First-principles data

With GGA-PBEsol, we obtain for monoclinic GaAl₂B₃N₆ (Cm, no. 8) a bulk modulus B of 250 GPa.